Q: What does PBEsol on r2SCAN geometries give for interstitial Mg in amorphous Na2Si2O5 (charge state q = +2, arithmetic mean over cells) (remark: not checked against measurements; a learned potential made the glass; a lower path may be missing)?
A: The E_m for migration 10 Å away from the lowest-energy site is 2.68 eV.